Computed values

Q: What does r2SCAN+rVV10 give for KTi3Bi5 intermetallic in P6/mmm?
A: The shear modulus G is 10 GPa and the elastic modulus (E) is 28 GPa.

Task: estimate the r2SCAN result for the iron cobalt germanide Fe8Co2Ge in C2/m.
Answer: largest atom-resolved magnetic moment 2.85 μ_B, saturation magnetization 2.25 T, magnitude of the spin polarization at the Fermi level 23.8 % and magnetic energy difference ΔE = E_other − E_FM (lowest-energy other order) 78 meV per magnetic atom

Q: What does r2SCAN+rVV10 give for the lithium copper indium sulfide LiCuIn2S4 in I-4?
A: The shear modulus G is 22 GPa and the elastic modulus (E) is 58 GPa.

Q: What does r2SCAN give for Pd7Se4 in P21212?
A: The bulk modulus is 120 GPa.

Q: What does r2SCAN give for the yttrium nickel phosphide YNiP2 in Pnma (nonmagnetic calculation)?
A: The enthalpy of formation is -1.08 eV/atom.

Task: estimate the HSE06 result for Sc2TeSe2 in Fddd.
Answer: calculated band-gap energy 0.83 eV

Task: estimate the r2SCAN result for the magnesium phosphide MgP4 in P21/c.
Answer: net magnetic moment μ 0.00 Bohr magnetons per atom

Q: What does r2SCAN+rVV10 give for Pb2SiSe4 in P21/c?
A: The shear modulus G is 11.6 GPa and the elastic modulus (E) is 29 GPa.